We ran HSE06 on SnBi2As2S7 in Cm and found that its calculated band gap is 0.34 eV.
When orthorhombic La3Pt3P2 in Cmcm, no. 63 is calculated with HSE06, the calculated band gap is 0.00 eV.
We ran LDA on trigonal ordered In0.75Ga0.25P0.25As0.75 in P3m1, no. 156 and found that its calculated band gap is 0.00 eV.
We ran AM05 on tetragonal CaCu2Al2(100) in P4/nmm, no. 129 (6.2 Å thick film) and found that its calculated band gap is 0.00 eV.
We ran HSE03 on orthorhombic Nb11Mo in Cmmm, no. 65 and found that its calculated band gap is 0.00 eV.
When orthorhombic SrCuInSeS2 in Cmc21, no. 36 is calculated with PBEsol, the calculated band gap is 0.49 eV.
When tetragonal Ti2CrZn(110) in P4/mmm, no. 123 (6.5 Å thick film) is calculated with HSE06, the calculated band gap is 0.00 eV.
We ran HSEsol on orthorhombic Sr2MgSb2 in Cmc21, no. 36 and found that its calculated band gap is 1.35 eV.